Simulation summary

We ran r2SCAN+rVV10 on Sc2TeO6 (P321) and found that its volume is 11.8 Å³ per atom.